With DFT-PBEsol, we obtain for tetragonal HgMn₂Te₃ (I4̄m2) (AFM, alternating (110) planes) a net moment of 0.00 μB/atom. Calculations on monoclinic ordered Mg₀.₆Zn₀.₄O (C2/m) (-1.6% equibiaxial strain in (001)) with PET-OMAD-S (machine-learned potential) yield a volume of 9.3 Å³/atom.